{"formula": "a-InGaZnO4 cooled at a rate of 270 × 10¹² K/s", "case": "O atom (bonded to 1 In, 1 Ga and 1 Zn at 1.84 to 2.08 Å), quenched sample no. 6, free of defects", "xc": "r2SCAN with semicore states", "remark": "such values missed their lab check; a learned potential made the glass", "¹⁷O quadrupole coupling C_Q (eQV_zz/h) [MHz]": 4.36}